When O-deficient, Y-doped monoclinic HfO2 (P21/c), 6.25% of cation sites holding Y and 1.56% of O sites empty for charge neutrality (stress-free, one quasi-random Hf30Y2O63 cell) is calculated with HSE06 on r²SCAN+rVV10 geometries (remark: not checked against measurements), the theoretical energy band gap (counting any defect levels) is 5.10 eV. When the 180° domain wall on (11-20) in wurtzite ZnO (the armchair inversion boundary) is calculated with HSE06 on r²SCAN+rVV10 geometries (remark: not checked against measurements; small changes of the gap are unreliable), the theoretical energy band gap (of a single domain, on the supercell's k-mesh) is 2.52 eV, the theoretical energy band gap (with the walls, on the supercell's k-mesh) is 2.53 eV, the VBM shift relative to a single domain is 0.03 eV and the conduction band minimum relative to that of a single domain is 0.03 eV. We ran HSE06 on r²SCAN+rVV10 geometries on Ca-doped GaN in the planar-constrained layered hexagonal phase (6.25% cation substitution, compensating vacancies at 2.08% of N sites) (stress-free, one quasi-random Ga45Ca3N47 cell) (remark: this method missed its lab check) and found that its theoretical energy band gap (counting any defect levels) is 1.63 eV. When Ca3Zr2O7 in the Ruddlesden-Popper structure ((001) film at +2% biaxial strain, space group Cmc21) is calculated with r²SCAN+rVV10 (remark: not checked against measurements), the theoretical energy band gap is 4.43 eV. When polar orthorhombic ZrO2 whose cation sites are 6.25% La and 3.12% Ti, with 1.56% of the O sites vacant to compensate (stress-free, one quasi-random Zr29La2TiO63 cell) is calculated with r2SCAN (remark: not checked against measurements), the theoretical energy band gap (counting any defect levels) is 3.43 eV. When zb-GaN:O (6.25% of anion sites) with compensating cation vacancies (2.08% of cation sites) (stress-free, Ga47N45O3 cell) is calculated with HSE06 on r²SCAN+rVV10 geometries (remark: this method missed its lab check), the theoretical energy band gap (counting any defect levels) is 2.49 eV. We ran PBEsol on polar orthorhombic (Pca21) HfO2 with Ce on 6.25% of the cation sites ((111) film at -1% biaxial strain, one quasi-random Hf30Ce2O64 cell) (remark: not checked against measurements) and found that its theoretical energy band gap (counting any defect levels) is 2.13 eV. We ran HSE06 on r²SCAN+rVV10 geometries on zinc blende AlN co-doped with 8.33% Mg and 4.17% Ta on the cation sites (stress-free, one quasi-random Al42Mg4Ta2N48 cell) (remark: this method missed its lab check) and found that its theoretical energy band gap (counting any defect levels) is 2.79 eV. We ran r²SCAN+rVV10 on Mg-Si co-doped h-BN-like GaN (8.33% Mg, 8.33% Si of cation sites), constrained to be planar (stress-free, one quasi-random Ga40Mg4Si4N48 cell) (remark: the same calculation in HSE06 missed its lab check) and found that its theoretical energy band gap (counting any defect levels) is 1.98 eV. We ran r²SCAN+rVV10 on the head-to-tail 90° domain wall on (101) in tetragonal PbTiO3 (remark: not checked against measurements) and found that its theoretical energy band gap (of a single domain, on the supercell's k-mesh) is 2.04 eV, its theoretical energy band gap (with the walls, on the supercell's k-mesh) is 2.08 eV, its VBM shift relative to a single domain is -0.01 eV, its conduction band minimum relative to that of a single domain is 0.03 eV and its size of the potential step across the wall is 0.14 eV. We ran HSE06 on r²SCAN+rVV10 geometries on a 5-layer stack of BN in Ab Bc Ca Ac Ba stacking (sites lettered from the bottom, anions in capitals) (remark: not checked against measurements) and found that its theoretical energy band gap is 5.34 eV. When perovskite KTaO3 ((001) film at 0% biaxial strain, space group Pm-3m) is calculated with HSE06 on r²SCAN+rVV10 geometries (remark: not checked against measurements), the theoretical energy band gap is 3.58 eV. When polar orthorhombic (Pca21) Hf0.5Zr0.5O2 with Ga on 6.25% of the cation sites and compensating vacancies on 1.56% of the O sites ((111) film at -1% biaxial strain, one quasi-random Hf15Zr15Ga2O63 cell, lowest unconstrained path found for polarization reversal in 32 formula units) is calculated with HSE06 on r²SCAN+rVV10 geometries, the theoretical energy band gap (at the transition state) is 5.13 eV. We ran r2SCAN on Mg-doped antipolar orthorhombic Pbca HfO2 with 3.12% Mg on the cation sites and 1.56% charge-compensating O vacancies on the O sites (clamped to the polar phase's (001) plane at -1% biaxial strain, in its own lowest orientation, one quasi-random Hf31MgO63 cell) (remark: not checked against measurements) and found that its theoretical energy band gap (counting any defect levels) is 4.39 eV. We ran HSE06 on r²SCAN+rVV10 geometries on polar orthorhombic (Pca21) ZrO2 with Ge on 6.25% of the cation sites (stress-free, one quasi-random Zr30Ge2O64 cell, uniform polarization reversal with oxygen crossing the cation planes, through Pbcm) and found that its theoretical energy band gap (at the transition state) is 5.17 eV. When In,Nb-codoped polar orthorhombic HfO2 (Pca2₁) with 6.25% In and 6.25% Nb on the cation sites (stress-free, one quasi-random Hf28In2Nb2O64 cell, uniform polarization reversal with the polar and spacer layers swapping roles) is calculated with HSE06 on r²SCAN+rVV10 geometries, the theoretical energy band gap (at the transition state) is 5.08 eV. When the 180° domain wall on (10-10) in wurtzite GaN (the zigzag inversion boundary IDB*, at +2% biaxial strain across the polar axis) is calculated with r²SCAN+rVV10 (remark: not checked against measurements; small changes of the gap are unreliable), the theoretical energy band gap (of a single domain, on the supercell's k-mesh) is 2.12 eV, the theoretical energy band gap (with the walls, on the supercell's k-mesh) is 2.09 eV, the VBM shift relative to a single domain is 0.04 eV and the conduction band minimum relative to that of a single domain is 0.01 eV. When wurtzite GaN doped with 16.7% Sc on the cation sites ((0001) film at -3% biaxial strain, one quasi-random Ga40Sc8N48 cell) is calculated with HSE06 on r²SCAN+rVV10 geometries (remark: this method missed its lab check), the theoretical energy band gap (counting any defect levels) is 3.74 eV. We ran PBEsol on P42/nmc-phase ZrO2 whose cation sites are 6.25% Er and whose O sites are 1.56% vacant, the vacancies compensating the dopant (clamped to the polar phase's (111) plane at 0% biaxial strain, in its own lowest orientation, one quasi-random Zr30Er2O63 cell) (remark: not checked against measurements; 4f levels left out) and found that its theoretical energy band gap (counting any defect levels) is 3.96 eV. When polar o-ZrO2 with 12.5% of the cations replaced by Sc and 3.12% of the O sites left vacant as compensation (stress-free, one quasi-random Zr28Sc4O62 cell) is calculated with HSE06 (remark: not checked against measurements; the polar phase is strongly distorted), the theoretical energy band gap (counting any defect levels) is 5.25 eV. We ran HSE06 on r²SCAN+rVV10 geometries on antipolar orthorhombic (Pbca) Hf0.5Zr0.5O2 with La on 12.5% of the cation sites and Nb on 12.5% of the cation sites (stress-free, one quasi-random Hf12Zr12La4Nb4O64 cell) (remark: not checked against measurements) and found that its theoretical energy band gap (counting any defect levels) is 4.16 eV. We ran LDA on antiparallel bilayer HfSe2 with AbC AcB stacking (at -4% biaxial strain, sites lettered from the bottom, anions in capitals) (remark: not checked against measurements; rough, as the gap is nearly or fully closed; a negative gap means that bands overlap) and found that its theoretical energy band gap is -0.39 eV. We ran HSE06 on r²SCAN+rVV10 geometries on a 180° domain wall on the (010) plane of Pca2_1 Hf0.5Zr0.5O2 (with the tetragonal pattern reversed and the polar layers shifted by half a cell, cations ordered in planes that alternate along c, at +2% biaxial strain across the polar axis) (remark: not checked against measurements) and found that its theoretical energy band gap (of a single domain, on the supercell's k-mesh) is 5.59 eV, its theoretical energy band gap (with the walls, on the supercell's k-mesh) is 5.33 eV, its VBM shift relative to a single domain is 0.11 eV and its conduction band minimum relative to that of a single domain is -0.15 eV. We ran HSE06 on r²SCAN+rVV10 geometries on wurtzite GaN with 8.33% Ca and 8.33% Zr on the cation sublattice ((0001) film at 0% biaxial strain, one quasi-random Ga40Ca4Zr4N48 cell) (remark: this method missed its lab check) and found that its theoretical energy band gap (counting any defect levels) is 2.95 eV. When B-substituted GaN in the layered hexagonal phase, kept flat, with B at 4.17% cation-site occupancy (clamped to the wurtzite phase's (0001) plane at +1% biaxial strain, one quasi-random Ga46B2N48 cell) is calculated with r2SCAN (remark: the same calculation in HSE06 missed its lab check), the theoretical energy band gap (counting any defect levels) is 2.38 eV. We ran rev-vdW-DF2 with spin-orbit coupling on a parallel bilayer of SnS2 on ZrS2 in AbC AbC stacking (sites lettered from the bottom, anions in capitals, strained to a common lattice) (remark: not checked against measurements) and found that its theoretical energy band gap is 1.01 eV. When the 180° domain wall on (10-10) in R3c LiTaO3 (the X wall, at +1% biaxial strain across the polar axis) is calculated with r²SCAN+rVV10 (remark: not checked against measurements), the theoretical energy band gap (of a single domain, on the supercell's k-mesh) is 4.35 eV, the theoretical energy band gap (with the walls, on the supercell's k-mesh) is 3.95 eV, the VBM shift relative to a single domain is 0.05 eV and the conduction band minimum relative to that of a single domain is -0.35 eV. When 12.5 cat.% Y + 6.25 cat.% Ce co-doped tetragonal ZrO2 (P42/nmc) with compensating O vacancies on 3.12% of O sites (stress-free, one quasi-random Zr26Y4Ce2O62 cell) is calculated with HSE06 on r²SCAN+rVV10 geometries (remark: not checked against measurements), the theoretical energy band gap (counting any defect levels) is 3.86 eV. When antipolar HfO2 (orthorhombic, Pbca, No. 61) with site occupancies of 6.25% Al (cation) and 3.12% F (anion) (stress-free, one quasi-random Hf30Al2O62F2 cell) is calculated with LDA (remark: not checked against measurements), the theoretical energy band gap (counting any defect levels) is 4.11 eV. When Sb-doped antipolar orthorhombic Pbca ZrO2 with 6.25% Sb on the cation sites and 1.56% charge-compensating O vacancies on the O sites (stress-free, one quasi-random Zr30Sb2O63 cell) is calculated with LDA (remark: not checked against measurements), the theoretical energy band gap (counting any defect levels) is 1.98 eV. When oxygen-deficient La-doped rutile TiO2 (2 Ti-site La and 1 O vacancy in 8 f.u.) (lowest arrangement found, (101) film clamped to the lattice of SnO2, space group P1) is calculated with DD-PBE0 on r²SCAN+rVV10 geometries (remark: not checked against measurements; the rutile cell is probably only metastable; the rutile cell is partly reconstructed; for one orientation of the dopants), the theoretical energy band gap is 4.63 eV. When the tetragonal polymorph of Hf0.5Zr0.5O2 (P42/nmc) with cerium replacing 6.25% of the host cations (clamped to the polar phase's (001) plane at -2% biaxial strain, in its own lowest orientation, one quasi-random Hf15Zr15Ce2O64 cell) is calculated with HSE06 on r²SCAN+rVV10 geometries (remark: not checked against measurements), the theoretical energy band gap (counting any defect levels) is 4.32 eV.